Simulation summary

| Crystal | Space group | System | Functional | Ionization energy [eV] |
|---|---|---|---|---|
| AgScP2S6 | P-31c | (0001) surface | r²SCAN+rVV10 | 6.4 |